First-principles data

* OH-terminated amorphous SiO$_{2}$ (4.1 OH nm⁻²), C atom (in C7H18NSi, which has no bond to the surface; bonded to 3 H and Si; one of 3 alike) of reacted trimethyl(pyrrolidino)silane (turned into C7H18NSi (with H from the slab, with no bond to the surface)), coverage 0.69 per nm²: r2SCAN on r2SCAN+rVV10 geometries (remark: one small patch, and a learned potential made the glass; the surface is metastable, as it has a lower form; other products may be lower) Bader charge on C in the ground state -0.81 e, final-state Bader charge of C, including the core-hole charge -1.40 e, adsorbate Bader electron gain in the core-hole state (overstates charge transfer) 0.04, full span of initial-state C 1s XPS shifts within the set of like atoms (highest − lowest) 0.25 eV
* Mo(110) (clean surface), C atom (bonded to H, 2 C and Mg; one of 2 alike) of intact adsorbed MgCp2, coverage 0.89 per nm²: r2SCAN on r2SCAN+rVV10 geometries (remark: partly dissociated, with a bond stretched by over 18%) Bader charge on C in the ground state -0.30 e, final-state Bader charge of C, including the core-hole charge -1.38 e, adsorbate Bader electron gain in the core-hole state (overstates charge transfer) 0.78
* clean RuAl(110) surface, C atom (in C5CrO5; bonded to O and Cr, and to 2 Ru of the surface) of reacted Cr(CO)6 (split into C5CrO5 (on Al and Ru) and CO (on Al and Ru)), coverage 1.00 per nm²: r2SCAN on r2SCAN+rVV10 geometries (remark: other products may be lower) Bader charge on C in the ground state 0.29 e, final-state Bader charge of C, including the core-hole charge -0.34 e, adsorbate Bader electron gain in the core-hole state (overstates charge transfer) 1.01
* AlN(10$\bar{1}$0) slab with each top Al terminated by a single NH$_{2}$ and each top N by a single H, C atom (in CH3Al; bonded to 3 H and Al) of the adsorbed product of the step N-H* + N-AlMe2* → (N)2AlMe* + CH4 (earlier: AlMe3 monomer binds at N-H and loses Me as CH4), coverage 1.08 per nm²: r2SCAN on r2SCAN+rVV10 geometries (remark: the product may have lower forms) Bader charge on C in the ground state -0.68 e, final-state Bader charge of C, including the core-hole charge -1.35 e, adsorbate Bader electron gain in the core-hole state (overstates charge transfer) 0.15
* clean NiAl(110) surface, C atom (bonded to 2 H and 2 C) of intact adsorbed EtCOOH, coverage 1.08 per nm²: r2SCAN on r2SCAN+rVV10 geometries Bader charge on C in the ground state 0.10 e
* OH-terminated amorphous HfO$_{2}$ (6.7 OH nm⁻²), C atom (bonded to H, N and 2 C; one of 2 alike) of intact adsorbed SiH3(NiPr2), coverage 0.84 per nm²: r2SCAN on r2SCAN+rVV10 geometries (remark: one small patch, and a learned potential made the glass) Bader charge on C in the ground state 0.40 e, final-state Bader charge of C, including the core-hole charge -0.71 e, adsorbate Bader electron gain in the core-hole state (overstates charge transfer) 0.10, full span of initial-state C 1s XPS shifts within the set of like atoms (highest − lowest) 0.05 eV
* bare Pnma-NiSi(010) (shortest cell edge along b), C atom (in C2H5Zn; bonded to 3 H and C) of reacted ZnEt2 (split into C2H5Zn (on Ni and Si) and C2H5 (on Si)), coverage 0.44 per nm²: r2SCAN on r2SCAN+rVV10 geometries (remark: the thin slab distorts; the surface is metastable, as it has a lower form; other products may be lower) Bader charge on C in the ground state 0.01 e, final-state Bader charge of C, including the core-hole charge -1.08 e, adsorbate Bader electron gain in the core-hole state (overstates charge transfer) 0.45
* hydroxylated α-Al2O3(0001), with 15.3 bridging OH per nm², C atom (bonded to 2 F, and to O of the surface) of intact adsorbed CF2, coverage 0.73 per nm²: r2SCAN on r2SCAN+rVV10 geometries Bader charge on C in the ground state 1.17 e, final-state Bader charge of C, including the core-hole charge 0.75 e, adsorbate Bader electron gain in the core-hole state (overstates charge transfer) 0.58
* clean Si-Co-Si trilayer-terminated CoSi$_{2}$(111), C atom (bonded to 2 H, N and C; one of 4 alike) of intact adsorbed SiH2(NEt2)2, coverage 0.91 per nm²: r2SCAN on r2SCAN+rVV10 geometries (remark: partly dissociated, with a bond stretched by over 18%; at best metastable, as a reacted form is lower) Bader charge on C in the ground state 0.34 e, final-state Bader charge of C, including the core-hole charge -0.77 e, adsorbate Bader electron gain in the core-hole state (overstates charge transfer) 0.47, full span of initial-state C 1s XPS shifts within the set of like atoms (highest − lowest) 0.07 eV
* TiN(111), with a full layer of O in the places of the next N, and H on one O in three, C atom (bonded to 3 H and In; one of 3 alike) of intact adsorbed InMe3, coverage 1.08 per nm²: r2SCAN on r2SCAN+rVV10 geometries (remark: an idealized termination; the hole is probably overscreened in this small cell) final-state Bader charge of C, including the core-hole charge -1.22 e, adsorbate Bader electron gain in the core-hole state (overstates charge transfer) 0.26
* Rh(111) (clean surface), C atom (in C2H6NSi; bonded to 3 H and N; one of 2 alike) of reacted SiH3(NMe2) (split into C2H6NSi (on Rh) and 3 × H (on Rh)), coverage 1.01 per nm²: r2SCAN on r2SCAN+rVV10 geometries (remark: other products may be lower) Bader charge on C in the ground state 0.36 e
* Ru(0001) (clean surface), C atom (bonded to 3 H and C) of intact adsorbed MeCHO, coverage 0.99 per nm²: r2SCAN on r2SCAN+rVV10 geometries (remark: at best metastable, as a reacted form is lower) Bader charge on C in the ground state -0.02 e, final-state Bader charge of C, including the core-hole charge -1.13 e, adsorbate Bader electron gain in the core-hole state (overstates charge transfer) 0.54